crystal, symmetry, case, functional, remark, result
a Si dangling bond (backed by two Si and one O) near the interface of SiO2 on Si0.75Ge0.25(001) strained to Si, -, "0.7 Å into the Si0.75Ge0.25 from interface 2, total charge +1, reaction: Si-H → H in one of that atom's back bonds", HSE06, one path at one site in one model; the end is hardly a minimum; this method missed its lab check, reverse barrier 0.01 eV
gas-phase proton-transfer reaction Mo(OH)Cl4 + H2O → Mo(OH)2Cl3 + HCl, -, -, CCSD(T)//ωB97X-D3(BJ), the same calculation in ωB97M-V missed its lab check on transition metals' reaction enthalpies, reaction enthalpy at 298 K -4.1 kJ/mol
the reaction SiH3N(CH3)2* → SiH2N(CH3)2* + H* on Si-terminated TaSi2(10-12) precovered with 15.7 F per nm², -, 1.53 nm² cell, optB88-vdW//rev-vdW-DF2, "the same calculation in rev-vdW-DF2 missed its lab check on clean surfaces' barriers; the layer has a lower arrangement that the search missed; the barrier may be too high, as the path starts above the reactants' lowest state; the surface itself rearranges; counts from the reactant's rearranged layer; the top may be too high, as its layer is in a higher form than the reactant's; the search may have missed a lower arrangement of the layer; may include a further rebuilding of the surface; any barrier to entering the layer is left out", energy of the transition state relative to the gas-phase reactant 0.01 eV
the gas-phase addition MoOCl3 + SiH2Cl2 → Mo(SiH2ClO)Cl4, -, -, ωB97X-D3(BJ), -, Hirshfeld charge on the Mo in the first reactant 0.76 e; Si-Cl distance (reacting bond in the second reactant) 2.04 Å; Si-Cl Mayer bond order (reacting bond in the second reactant) 1.18; Hirshfeld charge on the Si in the second reactant 0.35 e
"initially bare NiAl(110), then modified (added Cl: 8.7 per nm²)", -, "recoil ejection of Cl from the surface, kick along the outward normal to the Cl atom, which has 1 Cl-Ni and 2 Cl-Al bonds to the surface and is outermost, 0.92 nm² cell at 0 K, one trajectory after a recoil of 3.829 eV", r2SCAN molecular dynamics, the fragment may still share charge with the slab where its flight was stopped, gain in potential energy (at 13.2 fs) 0.64 eV; gain in potential energy (at 24.57 fs) 1.30 eV; gain in potential energy (at 40.43 fs) 1.98 eV; gain in potential energy (at 55.98 fs) 2.47 eV; gain in potential energy (at 78.04 fs) 2.83 eV; gain in potential energy (at 101.41 fs) 2.95 eV
bixbyite diindium trioxide, "Ia-3, cubic", "gadolinium substitutional on indium, C2-symmetric In site, neutral", PBEsol (partly with r2SCAN force constants) + T-matrix and Boltzmann transport, the same calculation in r2SCAN missed its lab check, lattice thermal conductivity at 300 K (1e17 defects/cm³) 12.8 W/(m K); lattice thermal conductivity at 300 K (1e18 defects/cm³) 12.8 W/(m K); lattice thermal conductivity at 300 K (1e19 defects/cm³) 12.7 W/(m K); lattice thermal conductivity at 300 K (1e20 defects/cm³) 12.1 W/(m K); lattice thermal conductivity at 300 K (1e21 defects/cm³) 9.47 W/(m K)
surface reaction cyclo[CH2CH2CH2CH2CH2CH2CH2CH2](ads) → cyclo[CH2CH2CH2CH2CH2CH2CH2CH](ads) + H(ads) on Rh(100), -, -, rev-vdW-DF2, this method missed its lab check, activation barrier from the adsorbed reactant 0.46 eV; energy of the transition state relative to the gas-phase reactant -0.40 eV
monoclinic zirconium(IV) oxide, "P21/c, monoclinic", "complex of a chlorine substitutional on oxygen and a nitrogen substitutional on oxygen, charge +3, spin 1/2, on the O site with 3 Zr at a mean 2.09 Å and the O site with 3 Zr at a mean 2.09 Å, about C1 symmetry, nucleus: Zr with 6 O at 2.07 to 2.34 Å and 1 N at 2.26 Å, 2.26 Å from the atom with the most spin", DD-PBE0 on HSE06 geometries, the isotropic part is numerically unsure by about 3 MHz; the isotropic part lacks core polarization, isotropic ⁹¹Zr hyperfine coupling a 6.38 MHz
hafnium zirconate (HfZrO4), "Pc, monoclinic", "complex of a scandium substitutional on hafnium and a titanium substitutional on hafnium, polar orthorhombic phase, Hf and Zr in alternate (001) planes, charge 0, spin 1/2, about C1 symmetry, nucleus: O with 1 Ti at 1.86 Å, 1 Zr at 2.26 Å and 1 Hf at 2.41 Å, 2.4 Å from the atom with the most spin", HSE06, "a lower, rearranged state exists; the sign means little, as η is near 1", quadrupole coupling eQVzz/h of ¹⁷O 2.62 MHz; field-gradient asymmetry η 0.99
gas-phase proton-transfer reaction W(OH)Br4 + H2O → W(OH)2Br3 + HBr, -, -, transition-state theory with Eckart tunneling on PW6B95-D3(BJ)//ωB97X-D3(BJ), the same calculation in ωB97M-V missed its lab check on rates; strong spin-orbit coupling is left out, "log10 of the rate constant in cm³ molecule⁻¹ s⁻¹ (100 °C, high-pressure limit) -15.6; log10 of the rate constant in cm³ molecule⁻¹ s⁻¹ (200 °C, high-pressure limit) -15.2; log10 of the rate constant in cm³ molecule⁻¹ s⁻¹ (300 °C, high-pressure limit) -14.9; log10 of the rate constant in cm³ molecule⁻¹ s⁻¹ (400 °C, high-pressure limit) -14.7"
Al(acac)(CH3)2* = Al(CH3)2* + acac* over Ru(10-11), -, acac: acetylacetonate, rev-vdW-DF2, "this method missed its lab check; the path may rise further; only an estimate, as no saddle converged", activation barrier from the adsorbed reactant 1.66 eV; energy of the transition state relative to the gas-phase reactant -1.39 eV
monoclinic HfO2, P21/c, "Si on Hf's site next to Si on Hf's site, net spin 0 μB at charge -2 and 1 μB at charge -3, in a metastable form at charge -2", r²SCAN, a lower electronic state was found; one charge is never the lowest (negative U); the pair isn't bound at some charges; one vibration describes it poorly; one charge would lose its carrier to a band; from an extrapolated curve; such values missed their lab check, "Huang Rhys factor (charge -3, from the geometry of charge -2) 58"
hydroxylated bixbyite Y2O3(111) surface with 3.1 bridging OH groups per nm², -, "C atom (in C2H5Zn; bonded to 2 H, C and Zn) of the adsorbed product of the step O-H* + ZnEt2 → O-ZnEt* + C2H6, coverage 0.52 per nm²", PBEsol ΔSCF on r2SCAN+rVV10 geometries, not checked against measurements; the product may have lower forms, "core-level C 1s binding-energy shift (relative to C bonded to 2 H, C and Zn in gaseous ZnEt2) -1.42 eV"
wurtzite GaN, P63mc, "P on N's site next to interstitial F, net spin 0 μB at charge +1 and 1 μB at charge 0", r²SCAN, one charge is never the lowest (negative U); one vibration describes it poorly; such values missed their lab check, "Huang Rhys factor (charge +1, from the geometry of charge 0) 49; effective phonon energy (charge +1, along the +1/0 configuration coordinate) 22 meV; effective phonon energy (charge 0, along the +1/0 configuration coordinate) 31 meV"
low quartz (silicon(IV) oxide), -, "complex of a magnesium substitutional on silicon and a lithium interstitial, net spin 1 μB at charge +2 and 2 μB at charge +1, in a metastable form at charge +1", HSE06, it has rearranged away from the named sites; the same atoms are lower as another defect; a lower electronic state was found; such values missed their lab check, "relaxation energy (charge +1, from the geometry of charge +2) 4.74 eV"
Ta2N, P-31m, "Ca migration by the vacancy mechanism, on Ta's site, paired with a vacancy of Ta", RPBE on r2SCAN geometries, not checked against measurements; activation energies built on it missed their lab check, migration barrier (within the (001) plane) 3.70 eV; upper bound on the migration barrier (in all three dimensions) 4.24 eV; top of the highest hop in which the guest moves (above the lowest guest-vacancy pair) 1.96 eV